Computed values

We ran LAK on a Lu atom occupying an Y lattice site in cubic Na3CaYSe4 (space group P-43m) (1 in 4) and found that its theoretical largest energy gap near the Fermi level is 3.168 eV and its theoretical HOMO-LUMO energy gap ΔEHL is 3.168 eV. When an Al atom occupying a Cd lattice site in rhombohedral MgCdS2 (space group R-3m) (1 in 7) is calculated with DFT (LDA), the theoretical largest energy gap near the Fermi level is 1.173 eV and the theoretical HOMO-LUMO energy gap ΔEHL is 0.000 eV. When θ-Al2O3 (space group C2/m) is calculated with HSE06@PBE, the theoretical largest energy gap near the Fermi level is 6.708 eV and the theoretical HOMO-LUMO energy gap ΔEHL is 6.708 eV. When it is measured, the band gap is 7.4 eV (θ). When a neutral B vacancy defect in orthorhombic BN (space group Fmm2) (24-atom cell) is calculated with hybrid DFT (HSE06), the theoretical largest energy gap near the Fermi level is 1.811 eV, the theoretical HOMO-LUMO energy gap ΔEHL is 0.000 eV, the total magnetization of the cell is 2.999 μB and the maximum local spin moment is 0.618 μB. In experiments on undoped BN (phase not stated), the band gap is 5.9 eV (298 K). We ran DFT (PBE) on a neutral Cu interstitial in Ga5AlN6 (space group Cm) (36-atom cell) and found that its theoretical largest energy gap near the Fermi level is 1.648 eV and its theoretical HOMO-LUMO energy gap ΔEHL is 0.000 eV. When a neutral O vacancy defect (next to 1 Al and 3 Sc) in rhombohedral ScZnAlO4 (space group R3m) (under -3% of biaxial strain in the (0001) plane (on the ordered crystal's own axes), 28-atom cell) is calculated with r2SCAN+D3(BJ)-ATM, the theoretical largest energy gap near the Fermi level is 2.204 eV and the theoretical HOMO-LUMO energy gap ΔEHL is 1.083 eV. We ran HSE06@PBE on monoclinic Ge2STe (space group Pm) (under +0.8% of biaxial strain in the (001) plane (on the ordered crystal's own axes)) and found that its theoretical largest energy gap near the Fermi level is 0.355 eV and its theoretical HOMO-LUMO energy gap ΔEHL is 0.355 eV. When a C atom occupying a N lattice site (next to 4 Si) in rhombohedral GeSi5N8 (space group R-3m) (1 in 16) is calculated with HSE06+D3(BJ), the theoretical largest energy gap near the Fermi level is 1.613 eV, the theoretical HOMO-LUMO energy gap ΔEHL is 0.000 eV and the maximum local spin moment is 0.355 μB.